Ba2ZrSnO6 [Fm-3m] was studied in rigid-ion Morse (force field) (remark: doubtful), where its energy relative to the composition-weighted average of BaZrO3 and BaSnO3 in their I4/mcm forms equals -0.746 meV/atom.